Computed values

Formula; Case; Theory; Remark; Areal density of contacts from the film's Sc to the electrode's Ti [per nm²]; Shortest length of contacts from the film's Sc to the electrode's Ti [Å]; Mean length of contacts from the film's Sc to the electrode's Ti [Å]; Areal density of contacts from the film's Al to the electrode's Ti [per nm²]; Shortest length of contacts from the film's Al to the electrode's Ti [Å]; Mean length of contacts from the film's Al to the electrode's Ti [Å]
short-circuited TiN(111)/wz-Al0.67Sc0.33N(0001)/TiN(111) heterostructure with each electrode terminated by its Ti plane; 8 cation planes thick, ordered alloy with zigzag chains of the rarer cation, rock-salt TiN strained to fit the film, single domain, with Al in place of the metal of the electrode's first plane at its top interface, polarized away from the top interface, at the interface that the polarization points toward; r2SCAN+rVV10; "not checked against measurements; the electrode is strained by up to 5.6%; an interface reacted"; 25.3; 2.78; 3.67; 21.7; 2.96; 3.00